Calculations on BC$_{4}$N$_{4}$Rb (space group I4$_{1}$/a) with r2SCAN meta-GGA (remark: The slope is steeper than 3 meV/K, far beyond any that we have tested, so it's doubtful) yield a hole Fröhlich polaron binding energy of 263 meV and a large-polaron binding energy for electrons of 305 meV.

Calculations on IrO$_{6}$Sr$_{3}$Y (space group R-3c) with r2SCAN meta-GGA yield a hole Fröhlich polaron binding energy of 249 meV and a large-polaron binding energy for electrons of 191 meV.